Calculations on hydroxylated β-Ga2O3(010) (5.8 terminal + 5.8 bridging OH per nm²) with adsorbed RuO4 (molecular adsorbate, areal density 0.73 nm⁻²) with r2SCAN+rVV10 yield a d_min(Ru_ads-O_surf) of 2.51 Å, a d_min(O_ads-Ga_surf) of 2.19 Å, a shortest hydrogen bond donated by surface O-H groups, H···O distance of 2.28 Å and a largest change in ruthenium-oxygen bond length on adsorption of 0.045 Å.